First-principles data

(010) HfBi surface (space group No. 63)
functional: RPBE
adsorption energy of C less that of O by RPBE: 2.81 eV